{"compound": "a-HfO2 (6.7 OH/nm²)", "system": "reaction TiCl4 → TiCl3* + Cl*, 1.19 nm² supercell", "method": "optB88-vdW//r2SCAN+rVV10", "remark": "r2SCAN+rVV10 missed its lab check on barriers; a lower path may exist; a proton moves first, over the path's highest saddle; one patch of a glass that a learned potential made", "transition-state energy of a proton's move on adsorption (relative to the separated reactants) [eV]": -1.20}